crystal	case	method	remark	molar reaction entropy ΔrS at T = 298 K and p = 1 bar [J/(mol K)]	ZPE contribution to the enthalpy of reaction [kJ mol⁻¹]
gas-phase abstraction Ti(CH3)2Cp2 + NH2 → Ti(CH2)(CH3)Cp2 + NH3	-	ωB97X-D3(BJ)	-	5.8	6.0
gas-phase ligand exchange Rh(EtCp)(chd) + AlH3 → RhH(chd) + AlH2(EtCp)	chd: 1,3-cyclohexadiene	ωB97X-D3(BJ)	-	53.5	3.8
gas-phase protolysis NiH(tmeda)Cl + H2 → NiH2(tmeda) + HCl	tmeda: tetramethylethylenediamine	ωB97X-D3(BJ)	a ground state's spin is unsure	4.3	9.1
the gas-phase ligand exchange Ni(CH2CHCH2)Cp + SiCl(CH3)3 → NiCpCl + Si(CH2CHCH2)(CH3)3	-	ωB97X-D3(BJ)	-	34.4	-3.0